Calculated properties

Task: estimate the DFT-PBE result for a neutral Sb vacancy in Pb4Ti2Sb2O13 (Imm2) (42-atom cell).
Answer: mean outward shift of the defect site's first shell of neighbours 0.440 Å and largest shift of a host atom 0.729 Å

Q: What does DFT-PBE give for W$_{3}$Si$_{4}$Ge$_{2}$ (Fmm2, No. 42)?
A: The density is 10.46 g/cm³, the mean distance to the nearest neighbour is 2.624 Å, the lattice constant a is 4.625 Å, the lattice constant b is 13.88 Å, the lattice constant c is 8.009 Å and the mean distance from Si to its 10 nearest neighbours is 2.668 Å.

Task: estimate the r2SCAN+D4 result for a (100)-oriented Ga$_{5}$NP$_{3}$As surface (Imm2, No. 44) (d$_{slab}$ = 5.6 Å).
Answer: surface energy 1.07 J/m2

Task: estimate the DFT (r2SCAN) result for a neutral S vacancy (4-fold site) in BaMo6S8 (R-3) (30-atom cell).
Answer: mean outward shift of the defect site's first shell of neighbours 0.075 Å and largest shift of a host atom 0.169 Å

Q: What does DFT-PBEsol give for Th$_{3}$Na (Pm$\bar{3}$m, No. 221)?
A: The elastic Debye temperature is 160.3 K.

Task: estimate the DFT-PBEsol result for a (11$\bar{2}$0)-oriented TiZrN$_{2}$ surface (R$\bar{3}$m, No. 166) (d$_{slab}$ = 9.3 Å).
Answer: work function 2.78 eV

Q: What does HSEsol give for the (100) surface of NaZnP (P4/nmm) (10.0 Å film)?
A: The electron affinity is 2.95 eV.

Q: What does LAK give for a sheet of SnSSe (P3m1) (4 layers) (remark: doubtful)?
A: The ionization energy is 6.72 eV.